Computed values

crystal & space group & case & method & result \\
\hline
YSc4AlN6 & P4mm & +1% biaxial strain in the (001) plane & DFT-PBEsol & lattice strain Δd/d$_{0}$ of the (001) planes -0.706 % \\
HgCdS$_{2}$ & P4/mmm & - & DFT-PBEsol & formation energy -0.3 eV/atom \\